Computed values

r2SCAN+U gives Ba3CoO5 (I4/mcm) a cobalt electric field gradient (Vzz) of -2.33 ×10²¹ V/m², a cobalt electric field gradient (EFG) asymmetry parameter of 0.00, an abs(CQ) for Co of 23.7 MHz and a highest zero-field quadrupole resonance frequency of the Co nuclei of 5.08 MHz.
r²SCAN predicts that ordered In0.8Ga0.2Sn (Cmmm) has a gallium electric field gradient (Vzz) of -1.92 ×10²¹ V/m², a gallium electric field gradient (EFG) asymmetry parameter of 0.52, an abs(CQ) for Ga of 7.92 MHz and a highest zero-field quadrupole resonance frequency of the Ga nuclei of 4.13 MHz.
r²SCAN gives Au3Cu2 (I4/mmm) a copper electric field gradient (Vzz) of -0.72 ×10²¹ V/m², a copper electric field gradient (EFG) asymmetry parameter of 0.00, an abs(CQ) for Cu of 3.81 MHz and a highest zero-field quadrupole resonance frequency of the Cu nuclei of 1.90 MHz.
r²SCAN gives CuPt4La2As3 (P-4m2) a lanthanum electric field gradient (Vzz) of -2.53 ×10²¹ V/m², a lanthanum electric field gradient (EFG) asymmetry parameter of 0.51, an abs(CQ) for La of 12.6 MHz, a highest zero-field quadrupole resonance frequency of the La nuclei of 2.63 MHz, a copper electric field gradient (Vzz) of 2.44 ×10²¹ V/m² and a copper electric field gradient (EFG) asymmetry parameter of 0.00.
r2SCAN+rVV10 predicts that Cu2AgCsS2 (C2/m) has a copper electric field gradient (Vzz) of -8.81 ×10²¹ V/m², a copper electric field gradient (EFG) asymmetry parameter of 0.03, an abs(CQ) for Cu of 46.8 MHz, a highest zero-field quadrupole resonance frequency of the Cu nuclei of 23.4 MHz, a sulfur electric field gradient (Vzz) of 3.74 ×10²¹ V/m² and a sulfur electric field gradient (EFG) asymmetry parameter of 0.22.
r2SCAN+rVV10 predicts that C12H10CdN2O8 (P2/c) has a nitrogen electric field gradient (Vzz) of 3.60 ×10²¹ V/m², a nitrogen electric field gradient (EFG) asymmetry parameter of 0.27, an abs(CQ) for N of 1.78 MHz, a highest zero-field quadrupole resonance frequency of the N nuclei of 1.46 MHz, a cadmium electric field gradient (Vzz) of 2.80 ×10²¹ V/m² and a cadmium electric field gradient (EFG) asymmetry parameter of 1.
r2SCAN+rVV10 gives CsNbS6 (Cc) a cesium electric field gradient (Vzz) of 7.70 ×10²¹ V/m², a cesium electric field gradient (EFG) asymmetry parameter of 0.45, an abs(CQ) for Cs of 0.639 MHz, a highest zero-field quadrupole resonance frequency of the Cs nuclei of 0.134 MHz, a niobium electric field gradient (Vzz) of 4.30 ×10²¹ V/m² and a niobium electric field gradient (EFG) asymmetry parameter of 0.46.
r2SCAN+U gives khoharite (Fe2Mg3Si3O12) a magnesium electric field gradient (Vzz) of -0.93 ×10²¹ V/m², a magnesium electric field gradient (EFG) asymmetry parameter of 0.17, an abs(CQ) for Mg of 4.47 MHz, a highest zero-field quadrupole resonance frequency of the Mg nuclei of 1.33 MHz, an iron electric field gradient (Vzz) of 0.76 ×10²¹ V/m² and an iron electric field gradient (EFG) asymmetry parameter of 0.02.